First-principles data

## P6_3mc ZnO with a substitutional As_Zn concentration of 5.9×10²⁰ cm⁻³ (1.39% of Zn sites), periodic array of neutral dopants, at the undoped r2SCAN lattice, site symmetry m, no spin-orbit coupling
LAK on r²SCAN geometries results
remark: the same calculation in HSE06 missed its lab check; another form is close in energy, and other methods may prefer it
Moss–Burstein shift from rigid-band filling of the pure host to the same electron concentration: 0.923 eV
optical mass m_opt of the unperturbed host bands filled to the same electron concentration: 0.398 mₑ
unscreened plasma energy E_p for an equal density of conduction electrons in the frozen band structure of the undoped crystal: 1.43 eV

## Al:CdSe in the wurtzite (P6₃mc) structure at [Al] = 4.9×10²⁰ cm⁻³, i.e. 2.78% of the Cd sites, periodic array of neutral dopants, at the undoped r2SCAN+rVV10 lattice, no spin-orbit coupling
HSE06 on r²SCAN geometries results
remark: this method missed its lab check
Moss–Burstein shift from rigid-band filling of the pure host to the same electron concentration: 1.262 eV
optical mass m_opt of the unperturbed host bands filled to the same electron concentration: 0.315 mₑ
unscreened plasma energy E_p for an equal density of conduction electrons in the frozen band structure of the undoped crystal: 1.46 eV

## vanadium-doped germanium (Fd-3m) with a substitutional dopant concentration of 6.8×10²⁰ cm⁻³ (1.56 at.%), periodic array of neutral dopants, at the undoped r2SCAN lattice, no spin-orbit coupling, conduction band edge taken at L
HSE06 on r²SCAN geometries results
remark: this method missed its lab check
optical band gap widening of the undoped host with the same number of holes in the rigid-band model: 0.598 eV
Drude effective mass for an equal density of holes in the rigid bands of the undoped host: 0.291 mₑ
rigid-band unscreened plasma energy of the pristine host at equal hole density: 1.80 eV

## antimony-doped 2H-MoTe2 (P63/mmc) at a doping level of 5.4×10²⁰ atoms/cm³ (2.08% Te-site substitution), bulk layered crystal, periodic array of neutral dopants, at the undoped r2SCAN+rVV10 lattice, no spin-orbit coupling
TASK on r²SCAN+rVV10 geometries results
remark: the same calculation in HSE06 missed its lab check
optical band gap widening of the undoped host with the same number of holes in the rigid-band model: 0.100 eV
Drude effective mass for an equal density of holes in the rigid bands of the undoped host: 1.13 mₑ
rigid-band unscreened plasma energy of the pristine host at equal hole density: 0.813 eV

## hafnium-doped InAs (F-43m) with a dopant concentration of 5.6×10²⁰ atoms/cm³ (3.12% of the indium replaced), periodic array of neutral dopants, at the undoped r2SCAN+rVV10 lattice, no spin-orbit coupling
DFT-r2SCAN results
remark: the same calculation in HSE06 missed its lab check; dopant states pin the Fermi level, so the carrier count is an estimate
Moss–Burstein shift from rigid-band filling of the pure host to the same electron concentration: 1.320 eV
optical mass m_opt of the unperturbed host bands filled to the same electron concentration: 0.232 mₑ
unscreened plasma energy E_p for an equal density of conduction electrons in the frozen band structure of the undoped crystal: 1.42 eV

## MgZnO2 (Pmc21) with Si on 3.12% of the Mg sites (6.6×10²⁰ cm⁻³), ordered alloy, periodic array of neutral dopants, at the undoped r2SCAN lattice, no spin-orbit coupling
LAK on r²SCAN geometries results
remark: the same calculation in HSE06 missed its lab check
Moss–Burstein shift from rigid-band filling of the pure host to the same electron concentration: 1.094 eV
optical mass m_opt of the unperturbed host bands filled to the same electron concentration: 0.505 mₑ
unscreened plasma energy E_p for an equal density of conduction electrons in the frozen band structure of the undoped crystal: 1.90 eV

## In:CdS in the wurtzite (P6₃mc) structure at [In] = 5.5×10²⁰ cm⁻³, i.e. 2.78% of the Cd sites, periodic array of neutral dopants, at the undoped r2SCAN+rVV10 lattice, no spin-orbit coupling
TASK on r²SCAN geometries results
remark: the same calculation in HSE06 missed its lab check
Moss–Burstein shift from rigid-band filling of the pure host to the same electron concentration: 0.967 eV
optical mass m_opt of the unperturbed host bands filled to the same electron concentration: 0.396 mₑ
unscreened plasma energy E_p for an equal density of conduction electrons in the frozen band structure of the undoped crystal: 1.39 eV

## InGaZnO4 (R3m) with Y on 11.1% of the Zn sites (1.4×10²¹ cm⁻³), crystal with Ga and Zn in separate layers, periodic array of neutral dopants, at the undoped r2SCAN lattice, no spin-orbit coupling
HSE06 on r²SCAN geometries results
remark: this method missed its lab check
Moss–Burstein shift from rigid-band filling of the pure host to the same electron concentration: 1.341 eV
optical mass m_opt of the unperturbed host bands filled to the same electron concentration: 0.455 mₑ
unscreened plasma energy E_p for an equal density of conduction electrons in the frozen band structure of the undoped crystal: 2.03 eV

## antimony-doped ZnTe (F-43m) with a dopant concentration of 2.8×10²⁰ atoms/cm³ (1.56% of the tellurium replaced), periodic array of neutral dopants, at the undoped r2SCAN+rVV10 lattice, no spin-orbit coupling
DFT-r2SCAN results
remark: the same calculation in HSE06 missed its lab check
doping-induced increase in optical bandgap: 0.104 eV

## GaSb (F-43m) with a substitutional cadmium concentration of 1.1×10²¹ cm⁻³ (6.25% of the gallium sublattice), periodic array of neutral dopants, at the undoped r2SCAN+rVV10 lattice, no spin-orbit coupling
LAK on r²SCAN geometries results
remark: the same calculation in HSE06 missed its lab check
optical band gap widening of the undoped host with the same number of holes in the rigid-band model: 0.706 eV
Drude effective mass for an equal density of holes in the rigid bands of the undoped host: 0.354 mₑ
rigid-band unscreened plasma energy of the pristine host at equal hole density: 2.07 eV

## Si_Zn-doped MgZnO2 (Pmc2_1, 3.12% of Zn sites, 6.6×10^20 cm^-3), ordered alloy, periodic array of neutral dopants, at the undoped r2SCAN lattice, no spin-orbit coupling
LAK on r²SCAN geometries results
remark: the same calculation in HSE06 missed its lab check
Moss–Burstein shift from rigid-band filling of the pure host to the same electron concentration: 1.094 eV
optical mass m_opt of the unperturbed host bands filled to the same electron concentration: 0.505 mₑ
unscreened plasma energy E_p for an equal density of conduction electrons in the frozen band structure of the undoped crystal: 1.90 eV

## Al:CdSe in the wurtzite (P6₃mc) structure at [Al] = 2.4×10²⁰ cm⁻³, i.e. 1.39% of the Cd sites, periodic array of neutral dopants, at the undoped r2SCAN+rVV10 lattice, no spin-orbit coupling
TASK on r²SCAN geometries results
remark: the same calculation in HSE06 missed its lab check
Moss–Burstein shift from rigid-band filling of the pure host to the same electron concentration: 0.776 eV
optical mass m_opt of the unperturbed host bands filled to the same electron concentration: 0.275 mₑ
unscreened plasma energy E_p for an equal density of conduction electrons in the frozen band structure of the undoped crystal: 1.11 eV

## Zn2SnO4 (P4122) with 12.5% Ce substitution for Zn (3.1×10²¹ cm⁻³), periodic array of neutral dopants, site beside 4 O, at the undoped r2SCAN lattice, no spin-orbit coupling
TASK on r²SCAN geometries results
remark: the same calculation in HSE06 missed its lab check
Moss–Burstein shift from rigid-band filling of the pure host to the same electron concentration: 1.800 eV
optical mass m_opt of the unperturbed host bands filled to the same electron concentration: 0.619 mₑ
unscreened plasma energy E_p for an equal density of conduction electrons in the frozen band structure of the undoped crystal: 2.62 eV

## InSb (F-43m) with Ca on 3.12% of the In sites (4.5×10²⁰ cm⁻³), periodic array of neutral dopants, at the undoped r2SCAN+rVV10 lattice, no spin-orbit coupling
LAK on r²SCAN geometries results
remark: the same calculation in HSE06 missed its lab check
optical band gap widening of the undoped host with the same number of holes in the rigid-band model: 0.399 eV
Drude effective mass for an equal density of holes in the rigid bands of the undoped host: 0.380 mₑ
rigid-band unscreened plasma energy of the pristine host at equal hole density: 1.28 eV

## P-substituted beta-Ga2O3 (C2/m, Ga-site fraction 1.67%, dopant concentration 6.3×10²⁰ cm⁻³), periodic array of neutral dopants, site beside 4 O, at the undoped r2SCAN lattice, site symmetry m, no spin-orbit coupling
TASK on r²SCAN geometries results
remark: the same calculation in HSE06 missed its lab check
Moss–Burstein shift from rigid-band filling of the pure host to the same electron concentration: 1.148 eV
optical mass m_opt of the unperturbed host bands filled to the same electron concentration: 0.467 mₑ
unscreened plasma energy E_p for an equal density of conduction electrons in the frozen band structure of the undoped crystal: 1.94 eV

## MgZnO2 (Pmc21) with Mo on 3.12% of the Zn sites (6.6×10²⁰ cm⁻³), ordered alloy, periodic array of neutral dopants, at the undoped r2SCAN lattice, site symmetry 1, no spin-orbit coupling
DFT-r2SCAN results
remark: the same calculation in HSE06 missed its lab check; another form is close in energy, and other methods may prefer it
Moss–Burstein shift from rigid-band filling of the pure host to the same electron concentration: 0.760 eV
optical mass m_opt of the unperturbed host bands filled to the same electron concentration: 0.439 mₑ
unscreened plasma energy E_p for an equal density of conduction electrons in the frozen band structure of the undoped crystal: 1.44 eV

## GaSb (F-43m) with Mg on 3.12% of the Ga sites (5.5×10²⁰ cm⁻³), periodic array of neutral dopants, at the undoped r2SCAN+rVV10 lattice, no spin-orbit coupling
LAK on r²SCAN geometries results
remark: the same calculation in HSE06 missed its lab check
optical band gap widening of the undoped host with the same number of holes in the rigid-band model: 0.471 eV
Drude effective mass for an equal density of holes in the rigid bands of the undoped host: 0.325 mₑ
rigid-band unscreened plasma energy of the pristine host at equal hole density: 1.53 eV